DFT results

When triclinic Na2InYIBr5 (space group P1) (same cell size and shape as Na2InSbIBr5) is calculated with r2SCANh, the calculated electronic band gap is 3.99 eV.

When trigonal SrMn2Sb2 (space group P-3m1) ((0001) in-plane biaxial strain of +2%) is calculated with AM05 (remark: not the ground state), the calculated electronic band gap is 0.00 eV.

When In0.5Ga0.5P (alloy, F-43m) is measured, the band gap is 1.9 eV (298 K, direct, random alloy (disordered Ga/In)). When chalcopyrite In0.5Ga0.5P is calculated with DFT-PBEsol, the calculated electronic band gap is 1.10 eV.

We ran HSEsol on cubic ScPdNi4 (space group F-43m) and found that its calculated electronic band gap is 0.00 eV.

When trigonal AlPbO3 (space group P-31m) is calculated with evGW0@r2SCAN, the calculated electronic band gap is 1.12 eV.

We ran DFT-PBEsol on rhombohedral Li3Ba2SrP3 (space group R32) and found that its calculated electronic band gap is 0.70 eV.

When tetragonal Ir3Si2Al (space group P4/mmm) is calculated with DFT-PBEsol, the calculated electronic band gap is 0.00 eV.

We ran r2SCAN-L on orthorhombic ordered WSi0.5Ge0.5 (space group Cmmm) and found that its calculated electronic band gap is 0.00 eV.

When tetragonal ordered Cs0.25Rb0.5K0.25H (space group P4/mmm) is calculated with hybrid DFT (HSE06), the calculated electronic band gap is 3.16 eV.

We ran vdW-DF2 on tetragonal tungsten(VI) oxytetrachloride (space group I4) and found that its calculated electronic band gap is 1.75 eV.

When triclinic SrCuAgGeS3Se (space group P1) (external pressure of 8 GPa) is calculated with HISS (remark: doubtful: this method may have relaxed the cell to another structure than the given one), the calculated electronic band gap is 2.10 eV.

We ran HSE12 on CuCrSe2 (space group R3m) and found that its calculated electronic band gap is 0.90 eV.

When monoclinic MgWS4 (space group P2/c) ((100) in-plane biaxial strain of -4.5%) is calculated with PBE0, the calculated electronic band gap is 1.39 eV.

When tetragonal ordered CuIn0.5Al0.5S2 (space group I-42m) (uniaxial ε_[001] = -4.5%, ε_⊥ = 0) is calculated with DFT (r2SCAN), the calculated electronic band gap is 1.01 eV.

We ran r2SCANh on SrBaNI (space group P63mc) and found that its calculated electronic band gap is 2.55 eV.

When trigonal Cd2Al2S2Se3 (space group P-3m1) is calculated with HSE06+D3, the calculated electronic band gap is 1.61 eV.

We ran HSE03 on hexagonal AuCu (space group P-6m2) and found that its calculated electronic band gap is 0.00 eV.

We ran hybrid DFT (HSE06) on orthorhombic TlIn4IBr4 (space group Imm2) and found that its calculated electronic band gap is 1.97 eV.

When Ca2RuH6 (space group Fm-3m) is calculated with optB88-vdW, the calculated electronic band gap is 2.47 eV.

We ran hybrid DFT (HSE06) on rhombohedral ordered Sn0.5GeSi1.5N4 (space group R-3m) and found that its calculated electronic band gap is 3.30 eV.

We ran HISS+SOC on tetragonal ordered Mg0.5Hg0.25Zn0.25Se (space group I-42m) and found that its calculated electronic band gap is 2.40 eV.

When rhombohedral Hf2BTe (space group R-3m) is calculated with SOGGA, the calculated electronic band gap is 0.00 eV.

We ran PBEsol+D3(BJ) on tetragonal SrMg6Al2 (space group P4/mmm) and found that its calculated electronic band gap is 0.00 eV.

We ran HSE06+D3(BJ) on NbS2F2 (space group P-1) (at 2 GPa) and found that its calculated electronic band gap is 2.61 eV.